DFT results

- CuAg2Se (C2/m): HSE06 hybrid DFT density of electronic states g(E) within roughly 0.2 eV on either side of the Fermi level 0.131 states/eV per atom